Calculated properties

compound	symmetry	system	functional	remark	result
tetragonal MgCdCo2Te4	I-4m2, No. 119	-	DFT (PBEsol)	-	formation energy -0.06 eV/atom
cubic Hf4B3C	Pm-3m, No. 221	-	r2SCAN meta-GGA	-	calculated band gap 0.00 eV
L12 TiPd3	Pm-3m, No. 221	-	DFT-LDA	doubtful: the average over energy may be far from the value at the Fermi level itself, and can even change the other way	density of states within about 0.2 eV of the Fermi level 0.534 states/eV per atom; mean Fermi velocity 2.145 10⁵ m/s
tetragonal Ga2AlP2As	I4/mmm, No. 139	cell parameters taken from In2AlP2As	N12-SX	-	density of states within about 0.2 eV of the Fermi level 0.438 states/eV per atom
hexagonal LuZr8	P6/mmm, No. 191	-	r2SCAN+SOC	-	formation energy -0.02 eV/atom
rhombohedral C3H12AlN	R3m, No. 160	-	HSE06 hybrid DFT	-	calculated smallest direct gap 6.815 eV
Sn3CuAg2	R-3c	-	HSE06 hybrid DFT	-	formation energy 0.08 eV/atom
rhombohedral BaGdS2	R-3m, No. 166	-2.4% equibiaxial strain in (0001)	r2SCAN meta-GGA	-	density of states within about 0.2 eV of the Fermi level 0.378 states/eV per atom; mean Fermi velocity 6.072 10⁵ m/s; spin polarisation near the Fermi level -7.00 %; largest spin moment on one atom 6.801 μB
Ag2AsOF5	Imm2	-1% biaxial strain in the (001) plane	r2SCAN meta-GGA	-	median energy of the optical transitions 10.65 eV; energy relative to the unstrained cell 1.094 meV/atom; mean in-plane stress, positive in tension -0.771 GPa
beta-silver gallium oxide	-	-1% equibiaxial strain in (100)	TM	-	electron effective mass 0.23 m_e
BaScIn2O6	R-3	-	MACE-MPA-0 (machine-learned potential)	-	shear modulus (Hill average) 32.86 GPa; Young's modulus (Hill average) 87.01 GPa; elastic constant C11 152.8 GPa; elastic constant C12 68.97 GPa; elastic constant C13 42.96 GPa; elastic constant C33 132.3 GPa
orthorhombic ruthenium monophosphide (RuP)	Immm, No. 71	-	HSE06 hybrid DFT	-	transverse speed of sound in a polycrystal 2.145 km/s; elastic Debye temperature 306.1 K
trigonal Rb2LiCrH6	P-3m1, No. 164	-	mTASK	-	magnetic moment 0.30 μB/atom
monoclinic Sr2HfPtO6	C2/m, No. 12	at 10 GPa	vdW-DF2	-	volume 13.2 Å³/atom
tetragonal SrPt2PbGe	P4/nmm, No. 129	-	PET-OMAD-S (machine-learned potential)	-	lowest optical phonon at the zone centre (negative if imaginary) -43.40 cm⁻¹
monoclinic CoPt4Ni8	C2/m, No. 12	-	optPBE-vdW	-	magnetic moment 0.63 μB/atom
Sn3Si3N8	C2	+1.5% uniaxial strain along [001]	MS2	-	calculated smallest direct gap 1.798 eV
monoclinic Ga2Al4P5As	Cm, No. 8	-	PET-MAD-S 1.6 (machine-learned potential)	-	volume 20.8 Å³/atom
orthorhombic Sc2S2Te	Immm, No. 71	-1.5% equibiaxial strain in (001)	HSE06 hybrid DFT	-	calculated band gap 1.51 eV
orthorhombic W2IrPt	Pmmm, No. 47	-	DFT-LDA	-	volume 14.6 Å³/atom
monoclinic Pd2CuSn4	C2/m, No. 12	-	r2SCAN meta-GGA	-	calculated band gap 0.00 eV
trigonal TaMo2S2Se4	P3m1, No. 156	-	r2SCAN+D3(BJ)	-	lattice constant a 3.310 Å; lattice constant c 19.57 Å; density 6.734 g/cm³; mean distance to the nearest neighbour 2.505 Å
tetragonal Pd2Ni2GeTi	P4mm, No. 99	-	BEEF-vdW	-	density of states within about 0.2 eV of the Fermi level 0.462 states/eV per atom
cubic CsLi3Ta4O12	Im-3, No. 204	-	r2SCAN meta-GGA	-	median energy of the optical transitions 6.727 eV